crystal & symmetry & case & method & work function [eV] \\
\hline
(100)-oriented PtTe5 surface & Cmmm & thickness t = 6.2 Å & MS-B86bl & 4.77 \\
MgAuSb & - & (110) thin film, film thickness ~11 Å, plane indexed on the ordered lattice & vdW-DF2 & 4.10 \\